Calculated properties

The band of the symmetric Si-C stretch of CH3 bonded to Si (mixed with the symmetric Si-O stretch of O bonded to two Si; one mode per cell) at the reacting site before the step O-SiMe3* + AlCl3 → O-AlCl2* + SiMe3Cl (earlier: SiMe3(NMe2) binds at O-H and loses NMe2 as HNMe2) on hydroxylated (101) face of α-cristobalite SiO2 with 4.9 OH nm⁻² present as single silanols (1.6 nm² supercell) was studied in DFT (PBEsol) (remark: not checked against measurements; less sure, as it couples to atoms that were held; rough, from few k-points), where its in-plane IR intensity per cell (x + y) equals 36 km/mol.